DFT results

Q: What does r²SCAN give for La2YRh2 [P4/mbm]?
A: The mean Bader charge (La) is 1.21 e, the mean Bader charge (Y) is 1.01 e and the mean Bader charge (Rh) is -1.72 e.

Task: estimate the r²SCAN result for Ti4Rh5Ga [P4/mmm].
Answer: mean Bader charge (Ti) 1.47 e, mean Bader charge (Rh) -1.27 e and mean Bader charge (Ga) 0.44 e

Q: What does r²SCAN+rVV10 give for C3H5LiO4 [P2_1/c]?
A: The mean Bader charge (Li) is 0.90 e, the mean Bader charge (H) is 0.29 e, the mean Bader charge (C) is 0.92 e and the mean Bader charge (O) is -1.28 e.

Task: estimate the r²SCAN result for ScZn11Ge [C2/m].
Answer: mean Bader charge (Sc) 1.51 e, mean Bader charge (Zn) -0.08 e and mean Bader charge (Ge) -0.58 e